| crystal | symmetry | system | theory | remark | CQ(¹⁰¹Ru) [MHz] |
|---|---|---|---|---|---|
| wurtzite zinc oxide | - | ruthenium-on-zinc substitution (Ru_Zn), charge +1, spin 5/2, about C3v symmetry, nucleus: Ru with 4 O at 2.04 to 2.05 Å, part of the defect and with the most spin | DD-PBE0 on HSE06 geometries | not checked against measurements | 13.8 |
| bixbyite In2O3 | Ia-3 | Ru on In's site, charge +2, spin 3/2, on the In site with 6 O at a mean 2.18 Å, about S6 symmetry, nucleus: Ru with 6 O at 1.96 to 1.97 Å, part of the defect and with the most spin | PBEsol on HSE06 geometries | not checked against measurements | 40.1 |
| monoclinic hafnium oxide | - | ruthenium-on-hafnium substitution (Ru_Hf), charge +2, spin 1, about C1 symmetry, nucleus: Ru with 7 O at 1.85 to 2.13 Å, part of the defect and with the most spin | r2SCAN on HSE06 geometries | not checked against measurements | 103 |